## La6CSb2 in Fm-3m, (111) facet, thickness t = 5.8 Å
MACE-MPA-0 (machine-learned potential) results
γ_surf: 0.40 J/m^2

## RhKSe2 in P-3m1, (10-10) facet, thickness t = 9.9 Å
optB88-vdW results
remark: doubtful: it includes the strain energy of another functional's geometry
γ_surf: 0.67 J/m^2

## AlMoHf6 in I4/mmm, (100) facet, thickness t = 11.3 Å
LDA results
remark: doubtful: it includes the strain energy of another functional's geometry
γ_surf: 2.09 J/m^2

## CdTlSbBr6 in P312, (11-20) facet, thickness t = 3.6 Å
MACE-MPA-0+D3(BJ) (machine-learned potential) results
γ_surf: 0.21 J/m^2

## InSnAuSe3 in Cmcm, (110) facet, thickness t = 11.5 Å
GGA-PBEsol results
γ_surf: 0.36 J/m^2

## Sn4Ti6Hf in R-3m, (10-11) facet, thickness t = 14.3 Å
HISS results
remark: doubtful: it includes the strain energy of another functional's geometry
γ_surf: 1.81 J/m^2

## AgAuTa in P4/nmm, (110) facet, thickness t = 4.0 Å
EAM (force field) results
γ_surf: 1.31 J/m^2

## MoWTa6 in I4/mmm, (100) facet, thickness t = 9.1 Å
SevenNet-l3i5 (machine-learned potential) results
γ_surf: 1.96 J/m^2

## LaBa3O4 in I4/mmm, (100) facet, thickness t = 5.4 Å
GGA-PBEsol results
γ_surf: 0.28 J/m^2

## VTiC in R3m, (11-20) facet, thickness t = 7.5 Å
PET-OMAD-S (machine-learned potential) results
γ_surf: 3.22 J/m^2

## BiMnCuSe3 in P2_1/m, (010) facet, thickness t = 3.9 Å
GGA-PBEsol results
remark: not the ground state
γ_surf: 0.27 J/m^2

## Cu2NiMo in P4mm, (110) facet, thickness t = 9.1 Å
r2SCAN+rVV10 results
γ_surf: 2.67 J/m^2

## Mo2TaC in P6_3/mmc, (11-20) facet, thickness t = 6.0 Å
r²SCAN results
γ_surf: 2.87 J/m^2

## FeBi2 in I4/mcm, (101) surface, 6.5 Å film
HSE06 results
remark: doubtful: it includes the strain energy of another functional's geometry
γ_surf: 0.33 J/m^2

## NiVGe in Pnma, (110) facet, thickness t = 7.7 Å
r2SCAN+rVV10 results
γ_surf: 2.46 J/m^2

## PdScP in P-62m, (10-10) facet, thickness t = 11.3 Å
HISS results
remark: doubtful: it includes the strain energy of another functional's geometry
γ_surf: 1.81 J/m^2

## Al3Ag in P4/nmm, (110) facet, thickness t = 10.2 Å
r²SCAN results
γ_surf: 1.05 J/m^2

## CrK3H6 in Fm-3m, (110) facet, thickness t = 11.9 Å
HSE06 results
γ_surf: 0.35 J/m^2

## Ir in P63/mmc, (0001) surface, 6.6 Å film
MEAM (force field) results
γ_surf: 2.82 J/m^2

## Zr2N2O in I4/mmm, (101) facet, thickness t = 7.5 Å
GGA-PBEsol results
γ_surf: 1.03 J/m^2

## InAlS2 in C2, (100) surface, 20.0 Å film
HSE06 results
remark: doubtful: it includes the strain energy of another functional's geometry
γ_surf: -0.06 J/m^2

## Pb2RuNaO6 in P2_1/c, (001) facet, thickness t = 8.1 Å
HSE06 results
remark: doubtful: it includes the strain energy of another functional's geometry
γ_surf: 0.39 J/m^2

## NbAgRb2S4 in Fddd, (010) facet, thickness t = 16.9 Å
r2SCAN+D3(BJ)-ATM results
γ_surf: 0.33 J/m^2

## AgBa2LiP2 in P-6m2, (11-20) facet, thickness t = 8.9 Å
GGA-PBEsol results
γ_surf: 0.79 J/m^2

## InAu2 in I4/mcm, (101) facet, thickness t = 9.1 Å
GGA-PBEsol results
γ_surf: 0.85 J/m^2

## SrYSe2F in P4/nmm, (100) surface, 4.1 Å film
PET-MAD-S 1.6+D3(BJ) (machine-learned potential) results
γ_surf: 0.68 J/m^2

## Cu4Ni2Ca in I4/mmm, (101) facet, thickness t = 11.3 Å
N12 results
remark: doubtful: it includes the strain energy of another functional's geometry
γ_surf: 1.60 J/m^2

## Ti3Cu2Al4 in C2/m, (010) surface, 6.4 Å film
GGA-PBEsol results
γ_surf: 1.90 J/m^2

## Al3RuTa2 in P6_3/mmc, (10-10) facet, thickness t = 13.3 Å
GGA-PBEsol results
γ_surf: 2.03 J/m^2

## SnPbS2 in Pmmn, (100) facet, thickness t = 4.1 Å
r²SCAN results
remark: doubtful: it includes the strain energy of another functional's geometry
γ_surf: 0.10 J/m^2

## Zn4LaMg2 in I4/mmm, (100) facet, thickness t = 6.9 Å
r2SCAN+SOC results
γ_surf: 1.13 J/m^2

## SnAg2SSe2 in Cmc2_1, (010) facet, thickness t = 7.2 Å
r²SCAN results
γ_surf: 0.17 J/m^2